Computed values

Ca4RhAu3 (R-3m) by MACE-MPA-0 (machine-learned potential) => E_form -0.68 eV per atom
Nb2Zr2B3 (C2/m) by optB86b-vdW (remark: doubtful: it includes the strain energy of another functional's geometry) => E_form -0.49 eV per atom